Simulation summary

Calculations on HgIn2Se4 (P-42m, no. 111) with r²SCAN (remark: without LO-TO splitting) yield a highest zone-center phonon frequency of 208 cm-1.
With r²SCAN, we obtain for Al6MoTi4W (C2/m, no. 12) (remark: without LO-TO splitting) a highest zone-center phonon frequency of 364 cm-1.